Computed values

When a neutral Fe(Pd) center (next to 4 Fe and 8 Pd) in intermetallic FePd7 (space group I4/mmm) (Fe-rich limit, 32-atom supercell) is calculated with r2SCAN, the ΔE_f is -0.45 eV. When Au substituting for Pt in Pt2Ag (space group I4/mmm) (1 in 18) is calculated with r2SCAN, the length of lattice vector a is 2.762 Å, the c-axis length is 12.54 Å, the average of the 12 shortest interatomic distances from the doping site is 2.829 Å and the ΔV_atom/V_atom is 0.481 %. We ran PBEsol on the (100) face of Cu2GeSe3 (copper germanium selenide) (space group Cmc2_1) (11.7 Å thick) and found that its surface energy γ is 0.27 J/m2. We ran HSE06 on the (11-20) face of barium iridium gallium oxide BaIrGaO6 (space group P312) (7.8 Å thick) (remark: doubtful: it includes the strain energy of another functional's geometry) and found that its surface energy γ is 0.47 J/m2.